DFT results

formula; space group; case; lab value; functional; remark; result
Ca3 Si4 Sr5; #6; neutral Si vacancy (site 1 of 4), 24-atom supercell, elemental reference states; -; hybrid DFT (HSE06); doubtful: it includes the strain energy of another functional's geometry; formation energy 2.71 eV
2H-AgAlO₂; -; -; AgAlO2 (β, cristobalite type): band gap 2.95 eV; mBJ; -; "theoretical largest gap near E_F 2.288 eV; theoretical energy gap between occupied and unoccupied states 2.288 eV"
(110)-oriented half-Heusler ZrPdGe surface; -; 4.3 Å slab; -; DFT (PBEsol); -; surface energy per unit area 1.84 J/m²
Fe1 Mn1 Ni14; #123; neutral Ni vacancy (site 5 of 5), 32-atom host supercell; -; DFT (r2SCAN); -; "density of states within about 0.4 eV of the Fermi energy 0.931 states/eV per atom; spin polarisation near the Fermi level -67.54 %; total magnetization of the cell 31.86 Bohr magnetons; maximum local spin moment 3.624 Bohr magnetons"